Calculated properties

| Compound | Space group | System | Theory | Remark | Result |
|---|---|---|---|---|---|
| GeAs2 (germanium diarsenide) | C2/m, No. 12 | - | PBEsol | - | density of states within about 0.4 eV of the Fermi energy 0.424 states/eV per atom; mixing enthalpy (reference states: Ge and As, both in space group R-3m) -29.22 meV atom⁻¹ |
| Al5PtTi | P4/mmm, No. 123 | neutral Al-site vacancy (V_Al) (11-fold site), 28-atom supercell | r2SCAN | - | average nearest-neighbor outward relaxation at the defect site -0.034 Å; displacement d_max of the most displaced host atom 0.156 Å |
| GaLa3O | P4/mmm, No. 123 | neutral Ga-site vacancy (V_Ga), 25 atoms per supercell, pure elements as reference | HSE06 | doubtful: it includes the strain energy of another functional's geometry | defect formation energy 1.2 eV |
| BaBr6Ca2 | P-31m, No. 162 | - | r²SCAN+D3(BJ)+SOC | doubtful: it includes the strain energy of another functional's geometry | ΔEf -2.6 eV per atom |
| Al7As5InP3 | Cm, No. 8 | neutral P-site vacancy (V_P) (next to 2 Al and 2 In), 48-atom supercell | r²SCAN+D3(BJ) | doubtful | net spin magnetisation per cell 0.333 μB; highest spin moment of any atom 0.038 μB |
| As2Cu2K3Rb | Pm, No. 6 | Ag on the Cu site (Ag_Cu), substituted fraction x = 1/8 | HSE06 | - | calculated maximum bandgap in the neighbourhood of the Fermi energy 1.752 eV; calculated energy separation between the highest filled and lowest empty states 1.752 eV |
| MgTe3Zn2 | I-4m2, No. 119 | - | PBEsol | - | calculated Eg 1.5 eV |
| AlNbCN | P3m1 | neutral N-on-Al antisite (next to 4 C), 36-atom cell | r2SCAN | - | average nearest-neighbor outward relaxation at the defect site 0.250 Å; displacement d_max of the most displaced host atom 0.569 Å |
| Y6Al2N | Fm-3m | (111) surface, 21.9 Å film | HSE06 | - | work function Φ 3.5 eV |
| LiCoPO4 | C2/c | neutral Co-on-Li antisite, 42-atom cell, from the pure elements | r²SCAN+rVV10 | - | defect formation energy 4.0 eV |
| TaVMoC2 | R3m | - | r2SCAN | - | volume 11 A^3/atom |
| CaNi3Sr | P3m1, No. 156 | (11-20) surface, t_film = 4.0 Å | PBEsol | - | work function Φ 3.2 eV |
| Hf4Rh3Ru | I4/mmm, No. 139 | (100) surface, t_film = 4.5 Å | HSE06 | - | density of states within about 0.2 eV of the Fermi energy 0.524 states/eV per atom |
| Ga2S2Se3 | Cm, No. 8 | - | r2SCAN | doubtful: the cell and its end members may not have kept one structure | enthalpy of mixing ΔH_mix from the I4/m end members Ga2Se5 and Ga2S5 -35.19 meV atom⁻¹ |
| Au | Fm-3m | (10-11) surface, 12.1 Å film | TM | - | density of states within about 0.2 eV of the Fermi energy 0.296 states/eV per atom |
| CrNNb | P4/nmm, No. 129 | W on the Cr site (W_Cr), substituted fraction x = 1/8 | optB88-vdW | - | density of states within about 0.4 eV of the Fermi energy 0.396 states/eV per atom |